Calculated properties

Within transition-state theory on optB88-vdW//r2SCAN+rVV10, the reaction O-H* + Ru(cymene)(chd) → O-Ru(chd)(cymene·H)* (Ru(cymene)(chd) = (1,3-cyclohexadiene)(p-cymene)ruthenium) at a full inhibitor layer of bis(dimethylamino)dimethylsilane (bound by SiMe2(NMe2)2 + H* → SiC4H12N* + C2H7N; 2.1 per nm²), less one molecule per cell, on a-SiO2 (4.1 OH/nm²) (lateral cell area 1.45 nm², under 10 Pa of gas) (remark: not checked against measurements; one patch of a glass that a learned potential made; the product can fall back, so it assumes a further step that takes 1 s; the reference layer relaxed to a lower form; the slab has a lower form; with estimated vibrations) is found to have a log10(net TOF / s⁻¹) at 150 °C, without competing reactions of -15.5, a log10(net TOF / s⁻¹) at 250 °C, without competing reactions of -15.6 and a log10(net TOF / s⁻¹) at 350 °C, without competing reactions of -15.7.

The reaction RuO4 → RuO4* (in which the surface's Si-N bond parts) at a full inhibitor layer of methanesulfonic acid (bound by MeSO3H + NH2* → CH3SO3* + NH3; 3.4 per nm²), less one molecule per cell, on NH2/NH-terminated amorphous Si3N4 (4.3 NH2/nm², 4.3 NH/nm²) (lateral cell area 1.16 nm², under 10 Pa of gas) was studied in transition-state theory on r2SCAN+rVV10 (remark: not checked against measurements; a structure isn't fully relaxed; from a constrained structure, not a true saddle; its edge-sharing tetrahedra may be unusually reactive; one patch of a glass that a learned potential made; the final products' energy is unknown; the slab has a lower form; with estimated vibrations), where its log10(net TOF / s⁻¹) at 150 °C, without competing reactions equals -35.2, its log10(net TOF / s⁻¹) at 250 °C, without competing reactions equals -28.3 and its log10(net TOF / s⁻¹) at 350 °C, without competing reactions equals -23.6.

The reaction O-[C3H9Si]* + Hf(MeCp)2Me2 → O-Hf(MeCp)2Me* + [C3H9Si]Me (Hf(MeCp)2Me2 = dimethylbis(methylcyclopentadienyl)hafnium) at a full inhibitor layer of (dimethylamino)trimethylsilane (bound by SiMe3(NMe2) + H* → SiC3H9* + C2H7N; 2.5 per nm²) on a-HfO2 (6.7 OH/nm²) (lateral cell area 1.19 nm², under 10 Pa of gas) was studied in transition-state theory on ωB97M-V//r2SCAN+rVV10 (remark: not checked against measurements; from a constrained structure, not a true saddle; one patch of a glass that a learned potential made; the final products' energy is unknown; with estimated vibrations), where its log10(net TOF / s⁻¹) at 150 °C, without competing reactions equals -36.9, its log10(net TOF / s⁻¹) at 250 °C, without competing reactions equals -30.5 and its log10(net TOF / s⁻¹) at 350 °C, without competing reactions equals -26.1.

The reaction [C5H14NSi]* + Mo(NtBu)2(NMe2)2 → NMe2* + [C5H14NSi]Mo(NtBu)2(NMe2)* (Mo(NtBu)2(NMe2)2 = bis(tert-butylimido)bis(dimethylamido)molybdenum) at a full inhibitor layer of (dimethylamino)trimethylsilane (bound by SiMe3(NMe2) → SiC5H14N* + ½ H2; 2.0 per nm²) on clean W(110) surface (lateral cell area 1.48 nm², under 10 Pa of gas) was studied in transition-state theory on rev-vdW-DF2//r2SCAN+rVV10 (remark: not checked against measurements; its electronic state is in doubt; the product can fall back, so it assumes a further step that takes 1 s; with estimated vibrations), where its log10(net TOF / s⁻¹) at 150 °C, without competing reactions equals -26.6, its log10(net TOF / s⁻¹) at 250 °C, without competing reactions equals -22.8 and its log10(net TOF / s⁻¹) at 350 °C, without competing reactions equals -21.1.

Within transition-state theory on r2SCAN+rVV10, the reaction Ru(EtCp)2 → C14H17Ru* + H* (by C-H scission; Ru(EtCp)2 = bis(ethylcyclopentadienyl)ruthenium) at a full inhibitor layer of HCOOH (bound by HCOOH → CHO2* + ½ H2; 7.6 per nm²) on clean Ru(0001) surface (lateral cell area 1.57 nm², under 10 Pa of gas) (remark: not checked against measurements; from a constrained structure, not a true saddle; the final products' energy is unknown; with estimated vibrations) is found to have a log10(net TOF / s⁻¹) at 150 °C, without competing reactions of -27.7, a log10(net TOF / s⁻¹) at 250 °C, without competing reactions of -22.7 and a log10(net TOF / s⁻¹) at 350 °C, without competing reactions of -19.3.